First-principles data

F<sub>12</sub>NiRb<sub>2</sub>Rh<sub>3</sub> (space group #166) | r2SCAN+U | nearest neighbours (Rh–F): 1.98 Å | nearest neighbours (Ni–F): 1.99 Å | nearest neighbours (Rb–F): 3.02 Å
As<sub>4</sub>Ba<sub>3</sub>Pt<sub>2</sub> (space group #12) | r2SCAN+rVV10 | mean Bader charge (Ba): 1.32 e | mean Bader charge (Pt): -0.87 e | mean Bader charge (As): -0.55 e
BrHPaSe (space group #160) | r2SCAN+rVV10 | mean Bader basin volume (Pa): 19.3 Å³ | mean Bader basin volume (H): 6.5 Å³ | mean Bader basin volume (Se): 32.6 Å³ | mean Bader basin volume (Br): 32.4 Å³
Ca<sub>3</sub>SbTe (space group #64) | r2SCAN+rVV10 | energy above hull: 89 meV/atom | cohesive energy: 3.71 eV/atom | density: 3.88 g/cm³ | formation energy with spin-orbit coupling: -1.317 eV/atom
BaGaInMg<sub>2</sub> (space group #107) | r²SCAN | interband ε2 (0.5 eV): 27 | interband ε2 (0.75 eV): 17 | interband ε2 (1 eV): 16 | interband ε2 (1.25 eV): 17 | interband ε2 (1.5 eV): 18 | interband ε2 (2 eV): 19
Cs<sub>2</sub>F<sub>4</sub>Pb (space group #139) | r²SCAN | electron density of states mass: 0.94 m_e | effective density of conduction states at 300 K: 2.3e+19 per cm³ | distance to the next conduction band: 0.11 eV | hole mass: 0.63 m_e | hole density of states mass: 1.7 m_e | effective density of valence states at 300 K: 5.7e+19 per cm³
C<sub>12</sub>H<sub>16</sub>Cl<sub>2</sub>O<sub>2</sub> (space group #14) | r2SCAN+rVV10 | electrons per atom (filled shells, Cl 3p): 5.1 | band centre from the valence band top (filled shells, Cl 3p): -3.31 eV
AsIrY (space group #189) | r²SCAN | permittivity at 633 nm (ε1): 6.4 | permittivity at 633 nm (ε2): 17